| Compound | Space group | Method | Result |
|---|---|---|---|
| Sc6Pd5Si | Cmmm, #65 | r2SCAN | N(EF) 0.60 per eV per atom |
| Zr5AlSn2 | I4/mcm | r2SCAN | N(EF) 0.83 per eV per atom |
| C14H16N2O4 | Pc, #7 | r²SCAN+rVV10 | volume per atom 8.9 Å^3/atom |
| Ca4BiO(PO4)3 | P21/m, #11 | r²SCAN shifted to the HSE06 gap | static refractive index n(0) 1.77; ε_inf 3.12; index of refraction n for 589 nm light 1.79; long-wavelength birefringence 0.042; Δn at 589 nm 0.046; reciprocal dispersive power 48 |
| KIn2AcBr6 | R3, #146 | HSE06 | calculated band gap 3.98 eV |
| Sc2HfNi3 | Cmmm, #65 | r2SCAN | volume per atom 15.8 Å^3/atom |
| YPtZn | Cmcm, #63 | r2SCAN | modulus of rigidity 45.8 GPa; modulus of elasticity 121 GPa; ν 0.32; volumetric mass density 9.98 g/cm³; bulk modulus under hydrostatic loading 114 GPa; universal elastic anisotropy index 0.16 |
| Y2CClF | P3m1, #156 | r²SCAN+rVV10 | E(VB) − E(VB−1) 0.00 eV |